Simulation summary

## amorphous In-Ga-Zn oxide (In:Ga:Zn = 1:4:1), H atom (neighbours Ga at 1.82 Å (which has 4 O), Ga at 1.85 Å (5 O); nearest O at 2.64 and 2.69 Å) at an O vacancy holding one H (charge 0; as H on metal; the missing O was bonded to 2 Ga; nearest metals Ga at 1.7 Å, Ga at 2.1 Å, Ga at 2.7 Å, Zn at 2.8 Å and Zn at 3.1 Å)
r²SCAN results
remark: not checked against measurements; a learned potential made the glass; it may ionize in a larger cell; this form is never the stable one in HSE06
one-third of the trace of the ¹H hyperfine tensor: 138 MHz
smallest-magnitude principal value of the ¹H hyperfine tensor: 131 MHz
¹H hyperfine coupling tensor principal component (intermediate in magnitude): 132 MHz
largest-magnitude eigenvalue of the ¹H hyperfine matrix: 151 MHz

## amorphous Ga2O3, H atom (neighbours Ga at 1.56 Å (which has 3 O), Ga at 2.17 Å (5 O); nearest O at 2.47 and 2.60 Å) at an O vacancy holding one H (charge 0; as H on metal; the missing O was bonded to 4 Ga; nearest metals Ga at 1.7 Å, Ga at 2.2 Å, Ga at 2.2 Å, Ga at 2.3 Å and Ga at 3.4 Å)
LAK on r2SCAN geometries results
remark: not checked against measurements; a learned potential made the glass; this form is never the stable one in HSE06
one-third of the trace of the ¹H hyperfine tensor: 38.9 MHz
smallest-magnitude principal value of the ¹H hyperfine tensor: 32.2 MHz
¹H hyperfine coupling tensor principal component (intermediate in magnitude): 32.6 MHz
largest-magnitude eigenvalue of the ¹H hyperfine matrix: 51.7 MHz

## amorphous In-Ga-Zn oxide (In:Ga:Zn = 5:1:6), H atom (neighbours Zn at 1.73 Å (which has 3 O), In at 2.06 Å (5 O); nearest O at 2.51 and 2.67 Å) at an O vacancy holding one H (charge 0; as H on metal; the missing O was bonded to 2 In and 2 Zn; nearest metals Zn at 1.9 Å, In at 2.0 Å, In at 2.0 Å, Zn at 2.3 Å and Zn at 3.1 Å)
HSE06 on r2SCAN geometries results
remark: not checked against measurements; a learned potential made the glass; it may ionize in a larger cell; this form is never the stable one in HSE06
one-third of the trace of the ¹H hyperfine tensor: 88 MHz
smallest-magnitude principal value of the ¹H hyperfine tensor: 84.0 MHz
¹H hyperfine coupling tensor principal component (intermediate in magnitude): 84.0 MHz
largest-magnitude eigenvalue of the ¹H hyperfine matrix: 95.0 MHz

## a-In–Ga–Zn–O with cation ratio In:Ga:Zn = 2:1:1, H atom (neighbours Zn at 1.68 Å (which has 3 O), Zn at 1.77 Å (3 O), In at 2.44 Å (4 O); nearest O at 2.59 and 2.69 Å) at an O vacancy with one H 2.0 Å away (charge 0; as H on metal; the missing O was bonded to 1 In, 1 Ga and 1 Zn; the metals nearest to the vacant site are Ga at 1.7 Å, In at 2.3 Å, Zn at 2.6 Å, Zn at 2.9 Å and Ga at 3.4 Å)
r²SCAN results
remark: not checked against measurements; a learned potential made the glass; this form is never the stable one in HSE06
one-third of the trace of the ¹H hyperfine tensor: 92.1 MHz
smallest-magnitude principal value of the ¹H hyperfine tensor: 88.5 MHz
¹H hyperfine coupling tensor principal component (intermediate in magnitude): 90.0 MHz
largest-magnitude eigenvalue of the ¹H hyperfine matrix: 97.8 MHz

## a-In–Ga–Zn–O with cation ratio In:Ga:Zn = 1:3:2, H atom (neighbours Ga at 1.58 Å (which has 4 O), Zn at 2.09 Å (4 O); nearest O at 2.66 and 2.70 Å) at an O vacancy with one H 3.6 Å away (charge 0; as H on metal; the missing O was bonded to 1 Ga and 3 Zn; the metals nearest to the vacant site are Zn at 1.4 Å, Ga at 1.8 Å, Ga at 3.2 Å, Zn at 3.4 Å and Ga at 3.6 Å)
r²SCAN results
remark: not checked against measurements; a learned potential made the glass; this form is never the stable one in HSE06
one-third of the trace of the ¹H hyperfine tensor: 1.5 MHz
smallest-magnitude principal value of the ¹H hyperfine tensor: 0.6 MHz
¹H hyperfine coupling tensor principal component (intermediate in magnitude): 0.7 MHz
largest-magnitude eigenvalue of the ¹H hyperfine matrix: 3.2 MHz

## amorphous In-Ga-Zn oxide (In:Ga:Zn = 1:1:4), H that isn't a hydroxyl's at an O vacancy holding one H (charge 0; with one electron trapped on metals)
r²SCAN results
remark: not checked against measurements; a learned potential made the glass; such forms are almost never the stable ones; most sites may ionize in a larger cell; some sites have a separate and much higher structure than the next lower charge's
¹H hyperfine Fermi contact term (11-site average): 77 MHz
A_iso(¹H) (min. of 11 sites): 6.0 MHz
isotropic part of the ¹H hyperfine tensor (highest value among 11 sites): 150 MHz
spread (1 s.d.) of the isotropic hyperfine constant a_iso of ¹H among 11 sites: 53 MHz
A_iso, ¹H (mean, 3 sites bonded to 1 In and 1 Zn): 89 MHz
¹H isotropic hfc, mean over 3 sites where it bonds to 2 Zn: 85 MHz

## low-density amorphous structure of InGaZnO4 at 5.53 grams per cubic centimetre, H atom (neighbours Ga at 1.66 Å (which has 3 O), Zn at 1.83 Å (3 O); nearest O at 2.65 and 2.75 Å) at an O vacancy holding one H (charge 0; as H on metal; the missing O was bonded to 1 In, 1 Ga and 1 Zn; nearest metals Ga at 1.7 Å, Zn at 2.2 Å, In at 2.6 Å, Zn at 3.1 Å and Zn at 3.5 Å)
HSE06 on r2SCAN geometries results
remark: not checked against measurements; a learned potential made the glass; this form is never the stable one in HSE06
one-third of the trace of the ¹H hyperfine tensor: 18.3 MHz
smallest-magnitude principal value of the ¹H hyperfine tensor: 15.6 MHz
¹H hyperfine coupling tensor principal component (intermediate in magnitude): 15.9 MHz
largest-magnitude eigenvalue of the ¹H hyperfine matrix: 23.5 MHz

## a-In–Ga–Zn–O with cation ratio In:Ga:Zn = 1:2:1, H atom (neighbours Zn at 1.80 Å (which has 4 O), In at 1.97 Å (5 O), In at 2.34 Å (5 O); nearest O at 2.27 and 2.35 Å) at an O vacancy holding one H (charge 0; as H on metal; the missing O was bonded to 1 In, 2 Ga and 1 Zn; nearest metals Ga at 1.8 Å, In at 1.9 Å, Zn at 2.6 Å, Ga at 2.6 Å and In at 3.6 Å)
r²SCAN results
remark: not checked against measurements; a learned potential made the glass; this form is never the stable one in HSE06
one-third of the trace of the ¹H hyperfine tensor: 119 MHz
smallest-magnitude principal value of the ¹H hyperfine tensor: 116 MHz
¹H hyperfine coupling tensor principal component (intermediate in magnitude): 117 MHz
largest-magnitude eigenvalue of the ¹H hyperfine matrix: 124 MHz